Crystal	Symmetry	Case	Functional	Atomic volume [Å³ per atom]
Zr₂MoN₃	#164	ε_biax = -2% in the (0001) plane	PET-OMAD-S (machine-learned potential)	11